Computed values

Task: estimate the DFT-r2SCAN result for ScCd2Sn (P4/mmm).
Answer: average volume of scandium atoms by Bader partitioning 12.8 Å^3, average volume of cadmium atoms by Bader partitioning 22.7 Å^3 and average volume of tin atoms by Bader partitioning 28.6 Å^3

Task: estimate the r²SCAN+rVV10 result for C12H8CuIN4 (P-1).
Answer: average volume of copper atoms by Bader partitioning 14.2 Å^3, average volume of carbon atoms by Bader partitioning 10.2 Å^3, average volume of nitrogen atoms by Bader partitioning 17.7 Å^3, average volume of hydrogen atoms by Bader partitioning 6.0 Å^3 and average volume of iodine atoms by Bader partitioning 48.0 Å^3

Task: estimate the DFT-r2SCAN result for CaAl4 (I4/mmm).
Answer: average volume of calcium atoms by Bader partitioning 15.2 Å^3 and average volume of aluminum atoms by Bader partitioning 21.5 Å^3

Task: estimate the r²SCAN+U result for lead manganite (C2/c).
Answer: average volume of lead atoms by Bader partitioning 18.4 Å^3, average volume of manganese atoms by Bader partitioning 6.6 Å^3 and average volume of oxygen atoms by Bader partitioning 11.3 Å^3

Task: estimate the DFT-r2SCAN result for Fe4ZnAl (Cmcm).
Answer: average volume of iron atoms by Bader partitioning 13.1 Å^3, average volume of zinc atoms by Bader partitioning 13.5 Å^3 and average volume of aluminum atoms by Bader partitioning 8.1 Å^3

Task: estimate the DFT-r2SCAN result for TiTaW2 (F-43m).
Answer: average volume of titanium atoms by Bader partitioning 10.0 Å^3, average volume of tantalum atoms by Bader partitioning 16.3 Å^3 and average volume of tungsten atoms by Bader partitioning 19.6 Å^3

Task: estimate the r²SCAN+U result for NiZr4(PO4)6 (Pc).
Answer: average volume of nickel atoms by Bader partitioning 11.1 Å^3, average volume of zirconium atoms by Bader partitioning 10.2 Å^3, average volume of phosphorus atoms by Bader partitioning 2.8 Å^3 and average volume of oxygen atoms by Bader partitioning 17.0 Å^3

Q: What does DFT-r2SCAN give for Y2ScGa2 (C2/m)?
A: The average volume of yttrium atoms by Bader partitioning is 19.5 Å^3, the average volume of scandium atoms by Bader partitioning is 14.1 Å^3 and the average volume of gallium atoms by Bader partitioning is 33.9 Å^3.

Q: What does r²SCAN+rVV10 give for calcium bromide chloride (P3m1)?
A: The average volume of calcium atoms by Bader partitioning is 13.5 Å^3, the average volume of bromine atoms by Bader partitioning is 40.3 Å^3 and the average volume of chlorine atoms by Bader partitioning is 34.9 Å^3.

Q: What does DFT-r2SCAN give for Ba2UO2N2 (I4/mmm)?
A: The average volume of barium atoms by Bader partitioning is 25.1 Å^3, the average volume of uranium atoms by Bader partitioning is 14.4 Å^3, the average volume of oxygen atoms by Bader partitioning is 17.1 Å^3 and the average volume of nitrogen atoms by Bader partitioning is 13.9 Å^3.

Q: What does DFT-r2SCAN give for LuCoIr2B2 (Cmmm)?
A: The average volume of lutetium atoms by Bader partitioning is 12.9 Å^3, the average volume of cobalt atoms by Bader partitioning is 10.8 Å^3, the average volume of iridium atoms by Bader partitioning is 17.4 Å^3 and the average volume of boron atoms by Bader partitioning is 7.3 Å^3.

Task: estimate the DFT-r2SCAN result for KRaBiTeO6 (P4/nmm).
Answer: average volume of potassium atoms by Bader partitioning 18.3 Å^3, average volume of radium atoms by Bader partitioning 25.4 Å^3, average volume of bismuth atoms by Bader partitioning 16.7 Å^3, average volume of tellurium atoms by Bader partitioning 8.6 Å^3 and average volume of oxygen atoms by Bader partitioning 14.4 Å^3

Task: estimate the r²SCAN+rVV10 result for C8H6Br2CuN2 (C2/m).
Answer: average volume of copper atoms by Bader partitioning 11.8 Å^3, average volume of carbon atoms by Bader partitioning 9.8 Å^3, average volume of nitrogen atoms by Bader partitioning 12.2 Å^3, average volume of hydrogen atoms by Bader partitioning 5.5 Å^3 and average volume of bromine atoms by Bader partitioning 35.2 Å^3

Task: estimate the r²SCAN+rVV10 result for PtSe (R-3m).
Answer: average volume of platinum atoms by Bader partitioning 18.1 Å^3 and average volume of selenium atoms by Bader partitioning 21.2 Å^3

Q: What does DFT-r2SCAN give for Ir4Al8B (I41/acd)?
A: The average volume of iridium atoms by Bader partitioning is 33.7 Å^3, the average volume of aluminum atoms by Bader partitioning is 6.0 Å^3 and the average volume of boron atoms by Bader partitioning is 7.8 Å^3.

Q: What does DFT-r2SCAN give for Ag3SiS4 (I-42m)?
A: The average volume of silver atoms by Bader partitioning is 21.4 Å^3, the average volume of silicon atoms by Bader partitioning is 5.8 Å^3 and the average volume of sulfur atoms by Bader partitioning is 25.9 Å^3.